Compound & Space group & Case & Functional & Remark & Electron effective mass [electron masses] \\
\hline
boric oxide & R-3c, rhombohedral & - & r2SCAN+rVV10 & - & 0.68 \\
SnZrHf2Pb4O12 & Amm2, orthorhombic & - & DFT (r2SCAN) & - & 0.33 \\
Hf2S3Se & Cm, monoclinic & 2D sheet, 1 layer & rVV10 & - & 0.38 \\
Mg2CdPbF8 & I4/mmm & - & DFT (LDA) & doubtful & 2.02 \\
rubidium aluminate & Pna2_1, orthorhombic & - & DFT-PBE & - & 0.39 \\
HfSSe & Cm, monoclinic & 2D sheet, 1 layer & PBE+D3(BJ) & doubtful & 0.37 \\
tantalum iron bismuth antimonide Ta4Fe4Bi3Sb & P-43m, cubic & - & DFT-PBEsol & - & 0.37 \\
sodium lithium selenide Na7LiSe4 & P-43m, cubic & - & DFT-PBE & - & 0.24 \\
Hg2Mg2SeS3 & Fmm2, orthorhombic & - & PBEsol+D3(BJ) & - & 0.14 \\
ScInAl2O6 & R3 & - & DFT-PBEsol & - & 0.41 \\
scandium yttrium aluminum nitride Sc3YAl2N6 & C2, monoclinic & - & DFT-PBE & - & 0.42 \\
2H-tungsten telluride & P6_3/mmc, hexagonal & 2D sheet, 3 layers & DFT (LDA) & - & 0.45 \\
magnesium tin oxide MgSn3O4 & Amm2, orthorhombic & - & DFT (LDA) & - & 0.30 \\
HfZrGeTiO8 & I-4, tetragonal & - & DFT (r2SCAN) & - & 2.29 \\
Al4ZrTiO10 & Amm2 & - & DFT (r2SCAN) & - & 3.89 \\
Sn3S5Se & Cm, monoclinic & - & GLLB-SC & doubtful & 0.40 \\
Bi2Sb2Se3TeS2 & Pm, monoclinic & - & PBE+D3 & doubtful: the gap is so narrow that the bands may be inverted & 0.26 \\
Al2SeS & P6_3mc, hexagonal & 2D sheet, 2 layers & r2SCAN+D4 & doubtful & 0.53 \\
hafnium zirconium titanium sulfide Hf2ZrTi2S10 & C2, monoclinic & 2D sheet, 2 layers & rev-vdW-DF2 & doubtful & 0.51 \\
Mg3CdO4 & P3m1 & - & DFT (r2SCAN) & - & 0.39 \\
BiSbTe3 & C2/m & sheet, 2 layers & PBEsol+D3 & - & 0.08 \\
Al5In2AsSbP5 & Cm, monoclinic & - & DFT (LDA) & - & 0.34 \\
NbTaSrBa3O9 & P3m1, trigonal & - & DFT-PBEsol & - & 0.85 \\
YInScAlN4 & Cm & - & DFT (r2SCAN) & - & 0.27 \\
magnesium cadmium zinc selenide MgCd2Zn3Se6 & P31m, trigonal & - & DFT (LDA) & - & 0.09 \\
hafnium zirconium bromide HfZrBr8 & P2, monoclinic & - & rev-vdW-DF2 & doubtful & 5.11 \\
indium gallium aluminum phosphide In2Ga2AlP5 & R3m, rhombohedral & - & DFT-PBEsol & - & 0.10 \\
Y3LuAl2O9 & P31m & - & DFT-PBEsol & - & 0.41 \\
hexagonal molybdenum(IV) telluride & - & 2D sheet, 3 layers & DFT (r2SCAN) & doubtful & 0.54 \\
Ga3LiNa2S3Se3 & P31m, trigonal & - & r2SCAN+D4 & - & 0.45 \\
Si2GeO6 & C2 & - & DFT-PBEsol & - & 0.52 \\
scandium aluminum indium nitride Sc2AlInN4 & Cm, monoclinic & - & DFT-PBEsol & - & 0.52 \\